First-principles data

aluminum nitride, Pd_Al, q = +2, S = 1/2, approximate Cs symmetry | r2SCAN on HSE06 geometries | summed spin population Σρ(Al) 0.04 electrons | summed spin population Σρ(N) 0.61 electrons | summed spin population Σρ(Pd) 0.35 electrons
4H-silicon carbide, Al_Si–Al_Si center, 4H, 0 charge state, spin-1, both quasi-cubic Si sites, approximate Cs symmetry | HSE06 (remark: the ground state is unsure; probably depends on the cell's size) | summed spin population Σρ(Al) 0.06 electrons | summed spin population Σρ(C) 1.91 electrons | summed spin population Σρ(Si) 0.03 electrons
corundum (alumina), La_Al–Mg_Al center, q = 0, S = 1/2, approximately C1 symmetry | DD-PBE0 on HSE06 geometries | summed spin population Σρ(Al) -0.01 electrons | summed spin population Σρ(La) 0.03 electrons | summed spin population Σρ(Mg) -0.01 electrons | summed spin population Σρ(O) 0.98 electrons
rutile tin dioxide [#136], Al_Sn–Al_Sn center, net charge 0, spin quantum number 1, approx. C1 local symmetry | DD-PBE0 on HSE06 geometries | summed spin population Σρ(Al) -0.02 electrons | summed spin population Σρ(O) 2.04 electrons | summed spin population Σρ(Sn) -0.02 electrons
hexagonal lanthanum oxide, Al_La–Oᵢ center, q = +1, S = 1/2, approximately C1 symmetry | r2SCAN on HSE06 geometries | summed spin population Σρ(Al) -0.01 electrons | summed spin population Σρ(La) 0.00 electrons | summed spin population Σρ(O) 1.01 electrons